First-principles data

HSE predicts that interstitial H complexed with a B-for-Si substitution (H<sub>i</sub>–B<sub>Si</sub>) in beta-Si<sub>3</sub>N<sub>4</sub> (P6<sub>3</sub>/m, no. 176) (total spin moment of 1 μB in the -1 charge state and 0 μB in the -2 charge state, with a metastable structure in the -2 charge state) (remark: one charge is never the lowest (negative U); it has rearranged away from the named sites; the pair isn't bound at some charges; such energies were too low in their lab check) has a vertical emission energy if radiative (electron capture at charge -1) of 0.83 eV, a vertical photoionization energy (electron release from charge -2) of 4.63 eV, a vertical emission energy if radiative (hole capture at charge -2) of 1.14 eV and a vertical photoionization energy (hole release from charge -1) of 4.93 eV.
r²SCAN+rVV10 gives the reaction Si-O + H2O → Si-OH + H-O of one molecule with one Si-O bond in ZrSiO<sub>4</sub> with an amorphous structure (one reaction site chosen for a low transition state: 1.64 Å bond, attacked Si 4-fold coordinated by O, leaving O linked to 1 Si and 2 Zr, making angles of 100° and 137° with the bond) (remark: not checked against measurements; a learned potential made the glass; other bonds change too; the search is unsure in glasses with a metal) an energy of the molecule beside the bond before it reacts (relative to the free gas and the empty glass) of -1.19 eV.
RPBE predicts that isolated Si_ad on θ-TaN(0001) (clean, Ta termination) (remark: not checked against measurements) has an adsorption energy from the free atom (negative if bound) of -5.022 eV.
r²SCAN gives an O atom (neighbours Ga at 1.82 Å (which has 4 O), Zn at 2.03 Å (3 O), In at 2.12 Å (5 O); 3.04 Å from the defect) at an O vacancy (charge +1; the missing O was bonded to 1 Ga and 2 Zn; nearest metals Ga at 1.5 Å, Zn at 1.8 Å, Zn at 2.1 Å, Zn at 3.4 Å and Ga at 3.6 Å) in low-density amorphous structure of InGaZnO<sub>4</sub> at 5.24 grams per cubic centimetre (remark: not checked against measurements; a learned potential made the glass; this form is never the stable one in HSE06) an isotropic ¹⁷O hyperfine coupling of -83.0 MHz, a principal ¹⁷O hyperfine value (smallest in size) of -72.0 MHz, a principal ¹⁷O hyperfine value (middle in size) of -72.0 MHz and a principal ¹⁷O hyperfine value (largest in size) of -105 MHz.
transition-state theory on rev-vdW-DF2//r²SCAN+rVV10 gives the reaction CH3* + H* → CH4(g) (recombinative desorption) at two bonded surface atoms (Si-CH3 and C-H) on 4H-SiC(11-20) with all other sites capped by H (lateral cell area of 1.07 nm²) (remark: r2SCAN+rVV10 missed its lab check on barriers) a log10 of the rate constant of crossing the barrier in s⁻¹ (1100 °C) of 1.7, a log10 of the rate constant of crossing the barrier in s⁻¹ (1350 °C) of 3.6 and a log10 of the rate constant of crossing the barrier in s⁻¹ (1600 °C) of 5.0.
r²SCAN with HSE06 band edges gives interstitial Cl (Cl<sub>i</sub>) in inverse spinel Zn<sub>2</sub>SnO<sub>4</sub> (P4<sub>1</sub>22, no. 91) (remark: a lower state may be missing; the host's gap may be too narrow) a transition level above valence band (+1/-1) of 2.72 eV and a transition level below conduction band (+1/-1) of 0.55 eV.
RPBE//rev-vdW-DF2 gives SiH<sub>2</sub>Br<sub>2</sub>(ads) → SiH<sub>2</sub>Br(ads) + Br(ads) on Si-terminated TaSi<sub>2</sub>(10-12) (remark: it probably has a faster way to split) an activation barrier from the adsorbed reactant of 0.17 eV and an energy of the transition state relative to the gas-phase reactant of 0.15 eV.
TASK on r²SCAN+rVV10 geometries gives 2H-MoS2 (P63/mmc) with As on 1% of the S sites (3.7×10²⁰ cm⁻³) (bulk layered crystal, periodic array of neutral dopants, at the undoped r2SCAN+rVV10 lattice, no spin-orbit coupling) (remark: not checked against measurements) a dopant scattering potential for holes (rms matrix element times cell volume, between states 0.46 Å⁻¹ apart and 0.31 eV from the band edge) of 93 eV Å³.
ωB97X-D3(BJ) gives an intermediate in the gas-phase exchange of ligands between RhCl(CO)<sub>2</sub> and Zn(C<sub>2</sub>H<sub>5</sub>)<sub>2</sub> to give Rh(C<sub>2</sub>H<sub>5</sub>)(CO)<sub>2</sub> and Zn(C<sub>2</sub>H<sub>5</sub>)Cl (on the singlet surface, new bonds made with the old ones still present) an entropy at 298 K and 1 bar relative to the separated reactants of -189.7 J/(mol K), a Rh-Zn distance (additional bond between the two reactants) of 2.50 Å, a Rh-Zn Mayer bond order (additional bond between the two reactants) of 0.25 and a total Hirshfeld charge on the first reactant's atoms of -0.07 e.
harmonic transition-state theory on optB88-vdW//rev-vdW-DF2 gives the dissociation of cyclo[CH<sub>2</sub>CH<sub>2</sub>CHCHCH]* into CpH* and H* on the Ir(211) surface (remark: the same calculation in rev-vdW-DF2 missed its lab check on barriers) a log10 of the forward rate constant in s⁻¹ (200 °C) of 10.8, a log10 of the forward rate constant in s⁻¹ (300 °C) of 11.0, a log10 of the forward rate constant in s⁻¹ (400 °C) of 11.2 and a log10 of the backward rate constant in s⁻¹ (300 °C, per site at unit coverages) of 4.5.
PBE0-D3(BJ) gives the gas-phase reaction Co(hfac)3 → Co(hfac)2 + hfac (hfac: hexafluoroacetylacetonato) a Co-O distance to the leaving ligand in the reactant of 1.871 Å, a total Wiberg-Mayer bond order to the leaving ligand of 0.80, a Bader charge on the leaving ligand in the reactant of -0.53 e and an electronic dissociation energy to unrelaxed fragments of 313 kJ/mol.
RPBE//r²SCAN+rVV10 gives the reaction Zr* + F* + HCOOH(g) → Zr(HCOO)* + HF(g) at a top Zr atom (originally bonded to 6 F) on (100) surface of β-ZrF<sub>4</sub> (A = 1.54 nm² per surface cell) (remark: not checked against measurements) a reaction energy of the ligand's uptake of 0.30 eV.
LAK on r²SCAN geometries predicts that an In atom (neighbours O at 2.07, 2.07, 2.09, 2.21 and 2.41 Å; nearest metal Zn at 2.89 Å; 4.46 Å from the defect) at an O vacancy (charge +1; the missing O was bonded to 1 In and 3 Zn; nearest metals Zn at 1.6 Å, Zn at 1.9 Å, In at 2.5 Å, Zn at 3.2 Å and Zn at 3.5 Å) in non-crystalline In–Ga–Zn oxide with [In]:[Ga]:[Zn] = 2:1:2 (remark: not checked against measurements; a learned potential made the glass; the isotropic part lacks core polarization; this form is never the stable one in HSE06) has an isotropic ¹¹⁵In hyperfine coupling of 62.7 MHz, a principal ¹¹⁵In hyperfine value (smallest in size) of 61.5 MHz, a principal ¹¹⁵In hyperfine value (middle in size) of 61.6 MHz and a principal ¹¹⁵In hyperfine value (largest in size) of 65.0 MHz.
rev-vdW-DF2 predicts that boron adatom on boron-precovered rhodium (111) (23.8 × 10¹⁴ preadsorbed atoms/cm²) (lateral cell area: 1.01 nm²) (remark: the surface itself rearranges; the layer has a lower arrangement that the search missed) has a shortest bond from adsorbate B to surface B of 1.80 Å and a shortest bond from adsorbate B to surface Rh of 2.03 Å.
DFT-LDA gives SrTiO<sub>3</sub> (perovskite, 4 f.u.) with Ta-for-Ti substitution (×2) and Sr vacancy (×1) (stress-free C2 cell, most stable ordering found, pseudocubic frame with a ≤ b ≤ c) (remark: not checked against measurements) a lattice constant a of 3.871 Å, a lattice constant b of 3.885 Å, a lattice constant c of 3.903 Å, a volume per formula unit of 58.71 Å³ and a mean bond angle at the anions that join octahedra of 169.0 degrees.
rev-vdW-DF2 predicts that the reaction cyclo[CH2CH2CH2CHCH2CH2CHCH]* → cod* + H* on Si-terminated PtSi(011) (axes b < a < c) (cod: 1,5-cyclooctadiene) (remark: this method missed its lab check) has an activation barrier from the adsorbed reactant of 1.89 eV.
TASK gives a trivalent silicon center (nearest neighbors: two Si, one O) near the interface in HfO<sub>2</sub>/Si(001) with an interfacial layer of nitrided SiO<sub>2</sub> (in the silicon, 0.4 Å away from interface 1 with SiO<sub>2</sub>, top (001) face) (remark: one site in one model; the same calculation in HSE06 failed its lab check) a transition level above valence band of Si (0/-1) of 0.94 eV.
r²SCAN predicts that an O atom (bonded to 1 In and 2 Zn; to 1 In and 3 Zn without the defect; 2.95 Å from the defect) at an O vacancy holding two H (charge +2; as one H on metal and a hydroxyl; the missing O was bonded to 3 In and 1 Zn; nearest metals In at 2.0 Å, Zn at 2.1 Å, In at 2.3 Å, In at 2.7 Å and Ga at 3.1 Å) in non-crystalline In–Ga–Zn oxide with [In]:[Ga]:[Zn] = 4:2:3 (remark: such values missed their lab check; a learned potential made the glass) has a quadrupole coupling C_Q of ¹⁷O of 4.00 MHz and a field-gradient asymmetry η of 0.65.
r²SCAN+rVV10 gives a free-standing (001) film of 4 cation layers cut from polar orthorhombic (Pca21) Hf0.5Zr0.5O2 (polar axis c, Hf and Zr in alternate planes, with 2 H2O taken up on each face and 1 × (H⁺ taken off on the positive face and H⁺ added on the negative face) per 26 Å² cell) (remark: the same calculation in HSE06 missed its lab check; sensitive to the arrangement of H; the k-mesh can miss a band edge) an ionisation energy (from the bulk band edge, polarization's positive face) of 6.08 eV and an ionisation energy (from the bulk band edge, polarization's negative face) of 5.66 eV.
r²SCAN+rVV10 predicts that wurtzite-type ZnO with cadmium substituted on 4.17% of the cation sites (stress-free, Zn<sub>46</sub>Cd<sub>2</sub>O<sub>48</sub> SQS supercell, one configuration) has a volume per cation site of 23.72 Å³, a c/a ratio of 1.610 and a mean internal parameter u of 0.3798.
r²SCAN-D4//ωB97X-D3(BJ) predicts that the electron-induced breakup of a free C<sub>6</sub>F<sub>14</sub> molecule into structurally rearranged CF<sub>3</sub>CFCF<sub>2</sub>CF<sub>2</sub>CF<sub>2</sub>CF<sub>3</sub>⁺, a neutral fluorine atom and 2 outgoing electrons (parent molecule: perfluorohexane) has a thermochemical threshold energy at 0 K of 14.14 eV.
DD-PBE0 gives interstitial Cl in amorphous In-Ga-Zn-O with an In:Ga:Zn atomic ratio of 3:2:1 (E<sub>F</sub> = E<sub>CBM</sub>, with respect to ½Cl<sub>2</sub>, site geometry at charge -1: chloride ion, d(Cl–Zn) = 2.29 Å, d(Cl–Ga) = 2.57 Å) (remark: a learned potential made the glass; not checked against measurements; one site in one model) a formation energy (charge -1) of -0.18 eV.
transition-state theory on r²SCAN+rVV10 predicts that one N2 molecule in C<sub>96</sub>H<sub>54</sub> model of a-C:H at 36 at% H (bottleneck in one amorphous cell, ringed by 26 C atoms, centred 1.4 Å from the closest atom of the unperturbed matrix, shortest contact d(N–H) = 1.69 Å) (remark: not checked against measurements; the glass is a bond-switching model; for the intact gas, which may also react with the glass; uncertain by an order of magnitude or more; a real film may be far more permeable) has a log10 of the permeability in mol/(m s Pa) (that cell's, dilute gas, 25 °C) of -54.9, a log10 of the permeability in mol/(m s Pa) (that cell's, dilute gas, 200 °C) of -40.4 and a log10 of the permeability in mol/(m s Pa) (that cell's, dilute gas, 400 °C) of -33.0.
rev-vdW-DF2//r²SCAN+rVV10 gives bis(ethylcyclopentadienyl)ruthenium adsorbed on a full inhibitor layer of iodoethane (bound by EtI → C2H4* + I* + ½ H2; 2.5 per nm²), less one molecule per cell, on bare Ru(0001) (1.57 nm² cell) (remark: not checked against measurements) a molecular adsorption energy (negative if bound) of -0.99 eV.
HSE06//r²SCAN+rVV10 predicts that the reaction H(surface) + 1/2 F2(g) → F(surface) + 1/2 H2(g) on Si(100)-(2×1):H (one H on each dimer atom) with 5.1 H per nm² replaced by F (A = 1.18 nm² per surface cell) (remark: r2SCAN+rVV10 missed its lab check on metals) has a mean reaction energy (from zero up to this coverage) of -3.71 eV.
HSE06-D3(BJ)//r²SCAN+rVV10 predicts that the etch step *NH + HCl(g) → Cl (on 1 Ga) + *NH-H (HCl splitting its H-Cl bond) on NH<sub>2</sub>/H-terminated GaN(10-10) (one NH<sub>2</sub> per surface Ga, one H per surface N) (0.99 nm² slab model) has a calculated gap of the thin slab with its surface states (before the step) of 3.57 eV, a highest occupied level of the slab (before the step, relative to vacuum) of -5.74 eV, a lowest unoccupied level of the slab (before the step, relative to vacuum) of -2.17 eV and a calculated gap of the thin slab with its surface states (with the products adsorbed) of 3.58 eV.
r²SCAN+rVV10 gives perovskite-type SrHfO<sub>3</sub> co-doped on the Hf sublattice with 1 Mg and 2 Nb per 8 formula units (lowest-energy config. found, stress = 0, SG P-1) (remark: not checked against measurements) a share of O in the valence band edge of 0.94, a share of Nb in the conduction band edge of 0.62, a share of Hf in the conduction band edge of 0.20 and a share of O in the conduction band edge of 0.14.
ωB97X-D3(BJ) gives gaseous SiHBr2I⁻ (doublet, anion of: dibromoiodosilane) a Hirshfeld charge on the Si atom of 0.07 e, a Hirshfeld charge on the H atom of -0.10 e, a least positive Hirshfeld charge on one Br atom of -0.34 e, a most positive Hirshfeld charge on one Br atom of -0.24 e, a Hirshfeld charge on the I atom of -0.39 e and a Hirshfeld spin population on the Si atom of 0.46.
r²SCAN+rVV10//rev-vdW-DF2 gives SiN(C(CH3)(NCH3))(CH3) adsorbed on Sc/Si-terminated ScSi(010) (axes c < a < b) (remark: the same calculation in rev-vdW-DF2 missed its lab check; the program warned about an electronic state) a formation energy (against CH4(g), NH3(g), SiH4(g) and H2(g)) of 3.09 eV.
r²SCAN+rVV10 predicts that the clean m-HfO<sub>2</sub>(-111) surface with an adsorbed Sb_2 cluster (lowest-energy non-flat-lying structure) (remark: the heaped form may be barely stable, or a saddle) has a shortest Sb-Sb distance within the cluster of 2.49 Å, a shortest distance to a surface O atom of 2.58 Å, a net Bader charge on the cluster of 0.03 e, a net Hirshfeld spin moment on the cluster of 0.0 μB and an adhesion energy against the free cluster frozen in this shape (positive if bound) of 0.54 eV.
r²SCAN on HSE06 geometries gives an O vacancy (VO) in Si<sub>2</sub>N<sub>2</sub>O (Cmc2<sub>1</sub>, no. 36) (charge -1, spin 1/2, about C1 symmetry, nucleus: N with 3 Si at 1.71 to 1.83 Å, 3.52 Å from the atom with the most spin) (remark: in a test radical the isotropic part was over 25% off the all-electron value) an isotropic ¹⁴N hyperfine coupling a of 32.6 MHz and an axial ¹⁴N hyperfine coupling b (A∥ = a + 2b) of 1.40 MHz.
rev-vdW-DF2 predicts that As-doped ferromagnetic Co(0001) (one Co site substituted, 4.0 Å below the surface) (remark: this method missed its lab check on pure metals) has a substitution energy (As taken from gaseous AsH3 minus 3/2 H2, Co returned to ferromagnetic solid Co) of -0.79 eV.